DFT results

| Formula | System | Method | Remark | Result |
|---|---|---|---|---|
| clean Mo(110) | reaction Ru(acac)2(CO)2 → C12H13O6Ru* + H* (by C-H scission; Ru(acac)2(CO)2 = bis(acetylacetonato)dicarbonylruthenium), surface cell area 1.54 nm², p = 10 Pa | transition-state theory on optB88-vdW//r²SCAN+rVV10 | r2SCAN+rVV10 missed its lab check on sticking probabilities; a lower path may exist; with estimated vibrations | log10 of the reverse rate constant in s⁻¹ at 250 °C -1.3; log10 of the reactive sticking probability at 250 °C 0.0 |
| amorphous SiO<sub>2</sub> surface with an OH density of 4.1 nm⁻² | H2O adsorbed on a full inhibitor layer of butyl(dimethylamino)dimethylsilane (bound by SiMe2(nBu)(NMe2) + H* → SiC6H15* + C2H7N; 2.1 per nm²), 1.45 nm² of surface per supercell | HSE06-D3(BJ)//r²SCAN+rVV10 | r2SCAN+rVV10 missed its lab check on layers' densities and losses; one patch of a glass that a learned potential made; the slab has a lower form | molecular ΔE<sub>ads</sub> (negative for binding) -0.41 eV |
| TiN(100) (clean surface) | reaction MoCl5 → MoCl4* + Cl* at a full inhibitor layer of CF3C2H4SH (bound by CF3C2H4SH → C3H4SF3* + ½ H2; 5.6 per nm²), less one molecule per cell,, 1.78 nm² of surface per supercell | rev-vdW-DF2//r²SCAN+rVV10 | not checked against measurements; its electronic state is in doubt | activation barrier from the adsorbed state 1.58 eV |
| (0001) facet of hexagonal La<sub>2</sub>O<sub>3</sub> bearing 10.0 hydroxyl (OH) groups per square nanometer | reaction MoO2Cl2 → MoO2Cl* + Cl* at a full inhibitor layer of butanethiol (bound by BuSH + OH* → C4H9S* + H2O; 5.8 per nm²), less one molecule per cell,, 1.20 nm² of surface per supercell | rev-vdW-DF2//r²SCAN+rVV10 | not checked against measurements; in the adsorbed product the ligand only bridges to the surface; the slab has a lower form; the surface has many forms, and lower ones may exist | energy change of reaction from isolated reactants to adsorbed products -0.55 eV |